First-principles data

Crystal	Space group	Case	Functional	Result
PdPtV6	Pm-3, cubic	-	DFT-PBEsol	lowest Γ-point phonon frequency excluding acoustic modes (imaginary reported as negative) 95.20 cm^-1
LiTiIrSi	F-43m	-	MACE-MPA-0 (machine-learned potential)	lowest Γ-point phonon frequency excluding acoustic modes (imaginary reported as negative) 188.1 cm^-1
AsBi2Te	R-3m, rhombohedral	-	PET-OMat-S (machine-learned potential)	lowest Γ-point phonon frequency excluding acoustic modes (imaginary reported as negative) 45.78 cm^-1
CGaMoV	P-3m1, trigonal	-	PET-OMat-S (machine-learned potential)	lowest Γ-point phonon frequency excluding acoustic modes (imaginary reported as negative) 89.01 cm^-1
HfN4Ta4	I4/m, tetragonal	-	PET-OMat-S (machine-learned potential)	lowest Γ-point phonon frequency excluding acoustic modes (imaginary reported as negative) 76.70 cm^-1
TaMnC	P-62m	-	PET-OMat-S (machine-learned potential)	lowest Γ-point phonon frequency excluding acoustic modes (imaginary reported as negative) 135.9 cm^-1
C23H11F5O2S2	P-1, triclinic	P = 2 GPa	rVV10	lowest Γ-point phonon frequency excluding acoustic modes (imaginary reported as negative) 44.68 cm^-1
MgMoO4	I41/a, tetragonal	-	DFT-PBEsol	lowest Γ-point phonon frequency excluding acoustic modes (imaginary reported as negative) 116.4 cm^-1
AgGaMgSe3	Cm, monoclinic	-	PET-OMat-S+D3(BJ) (machine-learned potential)	lowest Γ-point phonon frequency excluding acoustic modes (imaginary reported as negative) 29.54 cm^-1
GeO5Sc2	C2/c, monoclinic	+2% [010] uniaxial strain	DFT-r2SCAN	lowest Γ-point phonon frequency excluding acoustic modes (imaginary reported as negative) 99.86 cm^-1; ε∞ (isotropic average) 3.674; directionally averaged long-wavelength refractive index 1.917
CoFe2Pt	P-6m2, hexagonal	-	EAM (force field)	lowest Γ-point phonon frequency excluding acoustic modes (imaginary reported as negative) 54.41 cm^-1
Hg2CdSeTe2	P3m1	-	PET-OMat-S (machine-learned potential)	lowest Γ-point phonon frequency excluding acoustic modes (imaginary reported as negative) 22.03 cm^-1